Simulation summary

1. alpha-alumina, Rh interstitial defect (Rh_i), charge +2, spin 1/2, about Ci symmetry, nucleus: Al with 6 O at 1.80 to 2.09 Å and 1 Rh at 2.27 Å, 2.27 Å from the atom with the most spin, mean of 2 alike: PBEsol on HSE06 geometries (remark: the isotropic part lacks core polarization) isotropic ²⁷Al HFCC -8.63 MHz, ²⁷Al anisotropic hyperfine constant b (A∥ = a + 2b) 0.80 MHz
2. aluminum nitride, vacancy–Hf defect pair (Va_N–Hf_Al), charge -1, spin 1/2, about C1 symmetry, nucleus: Al with 3 N at 1.93 to 1.95 Å, 2.83 Å from the atom with the most spin: r2SCAN on HSE06 geometries (remark: the isotropic part lacks core polarization) isotropic ²⁷Al HFCC 248 MHz, ²⁷Al anisotropic hyperfine constant b (A∥ = a + 2b) 17.0 MHz